Simulation summary

[TASK on r2SCAN geometries] In-site-doped In₂O₃ (Ia-3) with [Se]/([Se] + [In]) = 3.12% (9.5×10²⁰ cm⁻³), neutral dopant in a periodic supercell, site coordinated by 6 O, undoped r2SCAN lattice parameters, site symmetry 1, without SOC (remark: not checked against measurements; another form is close in energy, and other methods may prefer it): shift on doping of the lowest level into which the valence band edge splits = -0.294 eV, spectral weight of the lowest level into which the valence band edge splits = 12 %, shift on doping of the second-lowest level into which the valence band edge splits = -0.124 eV, spectral weight of the second-lowest level into which the valence band edge splits = 23 %, shift on doping of the third-lowest level into which the valence band edge splits = 0.071 eV, spectral weight of the third-lowest level into which the valence band edge splits = 50 %
[r2SCAN ΔSCF on r2SCAN+rVV10 geometries] bare β-Si3N4(0001), F atom (in C2F2; bonded to C; F-C 1.35 Å) of reacted hexafluorobutadiene (split into C2F3 (on N and Si), C2F2 (on N and Si) and F (on Si)), coverage 0.67 per nm² (remark: its lab check passed, but had no case like this; the surface is metastable, as it has a lower form; other products may be lower): core-level F 1s binding energy (from the vacuum level of the adsorbate-free surface, calibrated to one measured line) = 692.03 eV
[HSE06] c-BN, Be-H pair (Be_B–Hᵢ), charge -1, spin 1/2, about C3v symmetry, nucleus: N with 4 B at 1.56 to 1.58 Å, 3.09 Å from the atom with the most spin, mean of 3 alike (remark: this charge is never the stable one): principal ¹⁴N hyperfine value (smallest in size) = 7.78 MHz, principal ¹⁴N hyperfine value (middle in size) = 7.78 MHz, principal ¹⁴N hyperfine value (largest in size) = 8.40 MHz, core-polarization part of the isotropic ¹⁴N hyperfine coupling = 0.12 MHz
[LAK on r2SCAN geometries] a-InGaZnO (In:Ga:Zn = 1:3:6), Ga atom (bonded to 4 O at 1.82 to 1.88 Å), undefected host, quenched structure no. 8 (remark: such values missed their lab check; a learned potential made the glass): quadrupole coupling C_Q of ⁷¹Ga = 6.3 MHz
[HSE06 ΔSCF on r2SCAN geometries] amorphous In-Ga oxide (In:Ga = 1:5), In atom (with a share of the trapped electrons; neighbours O at 2.11, 2.12 and 2.13 Å; nearest metal Ga at 2.62 Å; 5.15 Å from the defect) at an O vacancy holding one H (charge -1; as H on metal; the missing O was bonded to 3 Ga; nearest metals Ga at 1.8 Å, Ga at 1.8 Å, Ga at 2.6 Å, Ga at 3.4 Å and Ga at 3.5 Å) (remark: not checked against measurements; a learned potential made the glass; metals trap two of the electrons, and in HSE06 such forms are almost never as stable as charge +1; includes a lasting rearrangement of the glass; without the cell's charged background, about 0.2 eV higher per unit of positive charge): core-level In 3d binding-energy shift (relative to its element's mean in the defect-free film) = -0.13 eV
[r2SCAN+rVV10//rev-vdW-DF2] SiHCl3 adsorbed on Si-terminated PtSi(011) (axes b < a < c) precovered with 3.8 CH3 per nm², periodic surface cell of 1.58 square nanometres (remark: the same calculation in rev-vdW-DF2 missed its lab check on clean surfaces): adsorption energy (negative if bound) = -0.51 eV, change in adsorption energy from the clean surface (positive if weaker) = -0.09 eV
[r2SCAN+rVV10] H-saturated Ge(100)-2×1 (two H per dimer, one on each Ge), band of the rock of CH3 bonded to N (mixed with the N-C stretch of CH2 bonded to C and N; the higher in wavenumber of 2 such; 2 modes per cell) at the reacting site after the step Ge-H* + Hf(NEtMe)4 → Ge-Hf(NEtMe)3* + HNEtMe, slab model with a cell area of 1.3 nm² (remark: the product may have lower forms): share of the named motion in the band = 34 %
[TASK] N-decorated O vacancy near the interface of amorphous HfO₂ on amorphous In₂O₃, within non-crystalline HfO₂, 2.0 Å from interface no. 1 (remark: one site in one model; includes a wider rearrangement of the stack; the same calculation in HSE06 missed its lab check): transition level above valence band of amorphous In2O3 (+1/-1) = 1.56 eV
[r2SCAN with a full core hole] a-InGaZnO (In:Ga:Zn = 3:2:1), O atom (neighbours Ga at 1.80 Å (which has 4 O), Ga at 1.88 Å (5 O), Ga at 1.96 Å (6 O)), quenched, defect-free, sample ID 2, 1 eV broadening applied, energy calibrant: measured ZnO peak (remark: not checked against measurements; a learned potential made the glass): peak cross-section of the O K-edge absorption (1st of 3 peaks) = 1.14 Mb, peak cross-section of the O K-edge absorption (2nd of 3 peaks) = 1.08 Mb, peak cross-section of the O K-edge absorption (3rd of 3 peaks) = 0.59 Mb
[HSE06 on r2SCAN geometries] amorphous In-Zn oxide (In:Zn = 5:1), In atom (bonded to 5 O; 2.98 Å from the defect) at interstitial H (charge +1; as a hydroxyl; nearest metals In at 2.6 Å, In at 2.7 Å, In at 2.8 Å, In at 2.9 Å and In at 3.0 Å) (remark: such values missed their lab check, which had only other elements; a learned potential made the glass): quadrupole coupling C_Q of ¹¹⁵In = -265 MHz
[transition-state theory on r2SCAN+rVV10] isolated Ag(ads) on biaxially strained Ta(110) (ε = −3%, compressive) (remark: not checked against measurements): rate per path of hopping in the easiest direction (25 °C) = 3e+07 s⁻¹, rate per path of hopping in the easiest direction (100 °C) = 2.5e+08 s⁻¹, rate per path of hopping in the easiest direction (250 °C) = 2.7e+09 s⁻¹, rate per path of hopping in the easiest direction (400 °C) = 1e+10 s⁻¹
[RPBE//rev-vdW-DF2] SiHF₂(ads) → SiF₂(ads) + H(ads) on the Rh(100) surface (remark: no saddle was found on the path): energy of the proposed path's top above the adsorbed reactant = 0.00 eV